CoPdNi (space group P3m1) by GGA-PBE => average volume per atom 12.6 A^3/atom
BaFe2Al9 (space group P6/mmm), biaxial ε_∥ = -1%, (0001) plane by GGA-PBE (remark: doubtful) => density of states N(E) averaged over approximately E_F ± 0.4 eV 0.533 states/eV per atom
zincblende magnesium selenide by MACE-MPA-0+D3(BJ) (machine-learned potential) => average volume per atom 26.1 A^3/atom
orthorhombic tridymite (silica) (space group C222_1) by HSE06@PBE => computed energy band gap 7.42 eV; vs observed: SiO2 (quartz, P3121): band gap = 9.0 eV (approximate)
Pb2SnTiO6 (space group Pmm2) by HSE => computed energy band gap 3.09 eV
Cu2SeP (space group R-3m) by MACE-MPA-0 (machine-learned potential) => modulus of rigidity (Hill average) 16.54 GPa, polycrystalline Young's modulus (Hill) 46.72 GPa, C11 117.2 GPa, C12 77.20 GPa, C13 78.18 GPa, C33 103.0 GPa
ordered WS1.5Se0.5 (space group P3m1), biaxial ε_∥ = +1.2%, (0001) plane by PBE+D3(BJ) => out-of-plane strain ε_⊥ for the (0001) orientation -0.400 %
W3ReSSe7 (space group P3m1) by PBE+D3(BJ) => density of states N(E) averaged over approximately E_F ± 0.4 eV 0.252 states/eV per atom
NaLiPdH4 (space group I-4m2) by PET-OMAD-S (machine-learned potential) => C44 6.72 GPa
ordered Hf0.25Zr0.75O2 (space group P-4m2), -2% uniaxial strain parallel to [110] by PET-MAD-S 1.6 (machine-learned potential) => average volume per atom 11.1 A^3/atom
GaAlNP (space group R3m), at 2.5 GPa by PBEsol+D3(BJ) => average volume per atom 14.6 A^3/atom
ordered In0.125Ga0.75Al0.125N (space group Cm), +1.5% uniaxial strain parallel to [100] by PET-OMAD-S (machine-learned potential) => average volume per atom 11.8 A^3/atom